DFT results

When Mn2VS4 (Pnma) is calculated with r2SCAN+rVV10, the formation energy is -1.00 eV per atom.